When a Li dopant on a Zn site in ZnSc$_{2}$Mg in Fm$\bar{3}$m (1 in 8) is calculated with r2SCAN, the density of states within about 0.4 eV of the Fermi level is 0.896 states/eV per atom. We ran PBEsol on Mo substituting for Fe (next to 4 Fe and 4 Si) in Fe3Si in Fm-3m (4.17% Mo) and found that its density of states within about 0.4 eV of the Fermi level is 0.870 states/eV per atom, its spin polarisation near the Fermi level is 16.92 %, its net spin moment of the cell is 34.58 μB and its largest spin moment on one atom is 2.486 μB. When VBiMnO$_{5}$ in P$\bar{1}$ is calculated with optB86b-vdW+U, the largest spin moment on one atom is 4.614 μB. When a (001) slab of TcRb$_{2}$Br$_{2}$I$_{4}$ in C2/m (18.9 Å film) is calculated with CHGNet 0.3.0 (machine-learned potential) (remark: doubtful: a label or description may not fit the structure that was computed), the surface energy is 0.0 J/m2. When Hg$_{2}$Mg$_{2}$SeTe$_{3}$ in Pm is calculated with r2SCAN, the electron effective mass is 0.12 m_e. We ran PBEsol on a (11$\bar{2}$0) slab of AgW$_{6}$ in R$\bar{3}$ (11.9 Å film) and found that its calculated band gap is 0.0 eV. When Sn$_{3}$Ga$_{12}$Sb$_{6}$Te$_{2}$S in Fmm2 is calculated with MACE-MPA-0+D3(BJ) (machine-learned potential), the formation energy is -0.1 eV/atom. When FeCoNi5Pt in Immm is calculated with MACE-MPA-0 (machine-learned potential), the volume is 12 Å³/atom. When MnWTa$_{2}$ in Fm$\bar{3}$m is calculated with PBEsol+DMFT, the calculated band gap is 0.0 eV. We ran r²SCAN+D3(BJ) on a Bi dopant on a W site (5-fold site) in triclinic W$_{2}$La$_{2}$O$_{9}$ (1 in 4) and found that its net spin moment of the cell is 1 μB and its largest spin moment on one atom is 0.527 μB. We ran r2SCAN on a (10$\bar{1}$0) slab of Zn$_{6}$Zr$_{2}$Sc in P6/mmm (19.2 Å film) and found that its mean distance to the nearest neighbour is 2.628 Å, its distance between the film's outermost nuclei is 17.37 Å and its shortest distance between two atoms is 2.457 Å. When the (100) surface of Pt5Cu4 in I4/mmm (16.1 Å film) is calculated with r2SCAN, the calculated band gap is 0.0 eV. We ran HISS+SOC on a 2D slab of TlGeF$_{2}$Br in P2$_{1}$/m (1 layer) and found that its ionization potential is 6.6 eV. When a (110) slab of CaSrSi in F$\bar{4}$3m (5.2 Å film) is calculated with vdW-DF-C09, the ionization potential is 2.1 eV. When a Zr dopant on an Y site in BiCu$_{2}$YO$_{2}$Se$_{2}$ in P4mm (1 in 4) is calculated with PBEsol, the substitution energy is 2.0 eV. When a Sn dopant on a Bi site (site 2 of 2) in GeBi$_{4}$Se$_{7}$ in P$\bar{3}$m1 (1 in 12) is calculated with vdW-DF2 (remark: doubtful: it includes the strain energy of another functional's geometry), the substitution energy is 0.3 eV. We ran r²SCAN+D3(BJ) on H2InCl5 in P1 and found that its electron effective mass is 0.82 m_e. When a (10$\bar{1}$0) slab of Al$_{3}$PdY$_{3}$Si$_{2}$ in P$\bar{6}$2m (17.8 Å film) is calculated with PBEsol, the density of states within about 0.2 eV of the Fermi level is 0.369 states/eV per atom. We ran SevenNet-l3i5+D3(BJ) (machine-learned potential) on a neutral P vacancy defect (site 1 of 4) in Al$_{5}$Ga$_{3}$N$_{4}$P$_{4}$ in Pm (32-atom cell, from the pure elements) (remark: doubtful: it relaxed to a cell whose proportions differ from the given one's by over 8%) and found that its formation energy is 2.3 eV. When an As dopant on a P site in Fe$_{4}$ZrP$_{2}$ in P4$_{2}$/mnm (1 in 8) is calculated with PBEsol+DMFT, the largest lasting moment of a d shell in the paramagnet is 0.632 μB and the largest instantaneous moment of a d shell is 1.842 μB. When a (110) slab of V$_{2}$Ba$_{2}$O$_{7}$ in C2/m (6.2 Å film) is calculated with PBEsol, the ionization potential is 5.5 eV. When a Ca dopant on a Sr site (12-fold site) in Sr$_{3}$Ba$_{11}$ in C2/m (1 in 6) is calculated with r2SCAN, the lattice constant a is 22.20 Å, the lattice constant b is 18.84 Å, the lattice constant c is 4.385 Å, the mean distance from the doped site to its 12 nearest neighbours is 4.377 Å and the change in volume per atom is -1.208 %. When an In dopant on a Zn site in ZnCo$_{3}$C in R$\bar{3}$m (1 in 7) is calculated with r2SCAN (remark: doubtful: the cells may be in different spin or electronic states, so their differences needn't come from the stated change), the substitution energy is 0.0 eV. When a (110) slab of Zn$_{2}$PdTa in P4/mmm (10.1 Å film) is calculated with WC, the density of states within about 0.2 eV of the Fermi level is 0.600 states/eV per atom.